{"formula": "trigonal ditantalum silicide", "sg": "P3̄m1, No. 164", "xc": "PBEsol", "E_form [eV/atom]": -0.01, "lab value": "Ta2Si (I4/mcm): formation enthalpy = -127 kJ/mol (298 K)"}
{"formula": "tetragonal BaSrRuSnO₆", "sg": "I4̄, No. 82", "xc": "r2SCAN", "remark": "doubtful: it includes the strain energy of another functional's geometry", "E_form [eV/atom]": -2.21}
{"formula": "rhombohedral MoSTe", "sg": "R3m, No. 160", "xc": "r2SCAN+rVV10", "remark": "doubtful: it includes the strain energy of another functional's geometry", "E_form [eV/atom]": -0.62}
{"formula": "Ti5Mo2C3N4", "sg": "Cm", "xc": "PBEsol", "E_form [eV/atom]": -1.22}
{"formula": "cubic zirconium oxysulfide", "sg": "P2₁3, No. 198", "xc": "MACE-MPA-0 (machine-learned potential)", "E_form [eV/atom]": -2.55}
{"formula": "monoclinic PdNi₃SiGe₃", "sg": "Pm, No. 6", "xc": "MACE-MPA-0 (machine-learned potential)", "E_form [eV/atom]": -0.37}
{"formula": "rhombohedral BiAsSeTe₂", "sg": "R3m, No. 160", "xc": "optB88-vdW", "E_form [eV/atom]": -0.16}
{"formula": "PbHgBr₄", "case": "2D sheet", "xc": "rSCAN", "remark": "doubtful: it includes the strain energy of another functional's geometry", "E_form [eV/atom]": -0.91}
{"formula": "MgCd3Se2Te2", "sg": "P3m1", "xc": "LDA", "remark": "doubtful: it includes the strain energy of another functional's geometry", "E_form [eV/atom]": -0.53}
{"formula": "cubic TiNiZn₂", "sg": "Fm3̄m, No. 225", "xc": "r2SCAN", "remark": "doubtful: it includes the strain energy of another functional's geometry", "E_form [eV/atom]": -0.23}
{"formula": "tetragonal Cs₂PbSnCl₆", "sg": "P4/m, No. 83", "xc": "PET-OMat-S+D3(BJ) (machine-learned potential)", "E_form [eV/atom]": -1.77}
{"formula": "orthorhombic PbH₄", "sg": "Cmcm, No. 63", "xc": "LDA", "E_form [eV/atom]": 0.04}
{"formula": "In3PAs2", "sg": "C2221", "xc": "PBEsol+D3(BJ)", "remark": "doubtful: it includes the strain energy of another functional's geometry", "E_form [eV/atom]": -0.13}
{"formula": "orthorhombic MoW₂Se₉", "sg": "Cmmm, No. 65", "xc": "PBE", "E_form [eV/atom]": 0.13}
{"formula": "tetragonal Sr₂CrMoO₈", "sg": "I4̄m2, No. 119", "xc": "r2SCAN", "remark": "doubtful", "E_form [eV/atom]": -2.63}
{"formula": "cubic Co₃RhAl₄", "sg": "Im3̄m, No. 229", "xc": "r2SCAN", "E_form [eV/atom]": -0.69}